Computed values

At the EAM (force field) level, the L10 PdNi(110) surface (No. 123) (11.5 Å film) shows a surface energy of 1.64 J/m2.
According to DFT (PBEsol), the cubic PdSe2(110) surface (No. 205) (6.7 Å film) has a surface energy of 0.68 J/m2.
According to DFT (PBE), the hexagonal In2SrP2(11-20) surface (No. 194) (8.2 Å film) (remark: doubtful: it includes the strain energy of another functional's geometry) has a surface energy of 0.79 J/m2.
At the r2SCAN+rVV10 level, the trigonal MoTiC(11-20) surface (No. 156) (4.5 Å film) (remark: doubtful: it includes the strain energy of another functional's geometry) shows a surface energy of 3.44 J/m2.
At the PET-OMAD-S (machine-learned potential) level, the monoclinic ordered Zr0.25Ti0.75N(010) surface (No. 12) (4.6 Å film) shows a surface energy of 3.02 J/m2.
At the DFT (PBE) level, the trigonal CuAgBr2(11-20) surface (No. 156) (6.3 Å film) shows a surface energy of -0.01 J/m2.
According to RPBE, the (0001) surface of 4H-Ag (P63/mmc) (4.7 Å film) (remark: doubtful: it includes the strain energy of another functional's geometry) has a surface energy of 0.47 J/m2. When Ag (Fm-3m) is measured, the mean surface energy is 1.12 J/m² (solid at melting point).
According to PBE+D4, the h-BN-type MgO(11-20) surface (5.2 Å film) has a surface energy of 1.33 J/m2. In the lab, MgO (Fm-3m) shows a mean surface energy of 1 J/m² (298 K).
According to PET-MAD-S 1.6 (machine-learned potential), the rhombohedral ordered PbSe0.5Te0.5(11-20) surface (No. 166) (4.5 Å film) has a surface energy of 0.22 J/m2.
According to PBEsol+D3, the trigonal ordered In0.5Ga0.5P(11-20) surface (No. 156) (8.0 Å film) (remark: doubtful: it includes the strain energy of another functional's geometry) has a surface energy of 0.79 J/m2.
According to AM05, the rhombohedral NiMnTe2(11-20) surface (No. 166) (7.6 Å film) (remark: doubtful: it includes the strain energy of another functional's geometry) has a surface energy of 0.67 J/m2.
At the DFT-LDA level, the trigonal ZrTi2CN2(11-20) surface (No. 156) (9.3 Å film) (remark: doubtful: it includes the strain energy of another functional's geometry) shows a surface energy of 3.39 J/m2.